Be12Mo [I4/mmm], neutral Mo vacancy defect, supercell size: 52 atoms by r²SCAN -> mean outward relaxation of the nearest neighbours around the defect 0.029 angstrom, maximum displacement of a host atom from its unrelaxed position 0.060 angstrom
ordered AlP0.125As0.625Sb0.25 [Pm], neutral Al vacancy defect (site 8 of 8), supercell size: 48 atoms by r²SCAN -> mean outward relaxation of the nearest neighbours around the defect -0.032 angstrom, maximum displacement of a host atom from its unrelaxed position 0.125 angstrom
Al2NbV [P4/mmm], neutral vanadium vacancy defect, supercell size: 32 atoms by r²SCAN -> mean outward relaxation of the nearest neighbours around the defect 0.001 angstrom, maximum displacement of a host atom from its unrelaxed position 0.013 angstrom
ordered SrCu2As0.5Sb1.5 [P-4m2], neutral As antisite on the Sb site (4-fold site), supercell size: 30 atoms by r²SCAN -> mean outward relaxation of the nearest neighbours around the defect -0.132 angstrom, maximum displacement of a host atom from its unrelaxed position 0.133 angstrom
Ga2GeRh5 [Pbam], neutral Ga vacancy defect, supercell size: 32 atoms by r²SCAN -> mean outward relaxation of the nearest neighbours around the defect -0.017 angstrom, maximum displacement of a host atom from its unrelaxed position 0.108 angstrom
C2O6RbTl [R-3], neutral Rb vacancy defect, supercell size: 40 atoms by r²SCAN -> mean outward relaxation of the nearest neighbours around the defect 0.048 angstrom, maximum displacement of a host atom from its unrelaxed position 0.098 angstrom
Y2In3Al3N8 [P-4], neutral Al vacancy (site 1 of 2), 32-atom cell by r²SCAN -> mean outward relaxation of the nearest neighbours around the defect 0.292 angstrom, maximum displacement of a host atom from its unrelaxed position 0.351 angstrom
CsLiMgS2 [I-4m2], neutral Li vacancy defect, supercell size: 25 atoms by r²SCAN -> mean outward relaxation of the nearest neighbours around the defect 0.086 angstrom, maximum displacement of a host atom from its unrelaxed position 0.086 angstrom
CuMgO4Pd [Imma], neutral Cu vacancy defect, supercell size: 28 atoms by r²SCAN -> mean outward relaxation of the nearest neighbours around the defect 0.162 angstrom, maximum displacement of a host atom from its unrelaxed position 0.210 angstrom
ordered Ge0.6Si0.4 [I-4m2], neutral Ge vacancy defect (site 4 of 4), supercell size: 30 atoms by r²SCAN -> mean outward relaxation of the nearest neighbours around the defect -0.225 angstrom, maximum displacement of a host atom from its unrelaxed position 0.267 angstrom
I6LaNa2Tl [R3], neutral La antisite on the Na site (site 2 of 2), supercell size: 30 atoms by r²SCAN -> mean outward relaxation of the nearest neighbours around the defect 0.020 angstrom, maximum displacement of a host atom from its unrelaxed position 0.243 angstrom
ordered NbAs0.375P0.625 [Cmm2], neutral P vacancy defect (site 1 of 3), supercell size: 32 atoms by r²SCAN -> mean outward relaxation of the nearest neighbours around the defect 0.032 angstrom, maximum displacement of a host atom from its unrelaxed position 0.070 angstrom